DFT results

bare RuAl(110) surface, surface Ru atom (bonded to 6 Al and 4 Ru, and to C of the adsorbate; 0.1 Å above the adsorbate-free surface's top heavy atom; one of 2 alike) beside reacted ZnMe2 (split into CH3Zn (on Ru) and CH3 (on Al and Ru)), adsorption density 1.00 nm⁻²; r2SCAN ΔSCF on r2SCAN+rVV10 geometries (remark: its lab check passed, but had no case like this; other products may be lower); Ru 3d5/2 core-level shift with respect to the substrate line 0.10 eV; initial-state part of BE(Ru 3d5/2) − BE(substrate Ru 3d5/2) 0.22 eV; Ru 3d5/2 XPS shift due to final-state effects, measured from the substrate's own peak -0.12 eV